compound & system & functional & remark & mean phonon-defect scattering rate τ⁻¹ at a frequency of 2 THz [ns⁻¹] & mean phonon-defect scattering rate τ⁻¹ at a frequency of 3 THz [ns⁻¹] & mean phonon-defect scattering rate τ⁻¹ at a frequency of 4 THz [ns⁻¹] & mean phonon-defect scattering rate τ⁻¹ at a frequency of 6 THz [ns⁻¹] & mean phonon-defect scattering rate τ⁻¹ at a frequency of 8 THz [ns⁻¹] & mean phonon-defect scattering rate τ⁻¹ at a frequency of 12 THz [ns⁻¹] \\
\hline
beta-CSi & point defect O$_{\mathrm{C}}$, charge +1, 1 unpaired electron, no free-carrier scattering, 1e20 defects/cm³ & PBEsol (partly with r²SCAN force constants) + T-matrix and Boltzmann transport & the same calculation in r2SCAN missed its lab check on dopants that give free carriers; the defect's scattering is probably a little low; leaves out scattering by the defect's spin or reorientation & 0.31 & 2.3 & 14 & 220 & 42 & 47 \\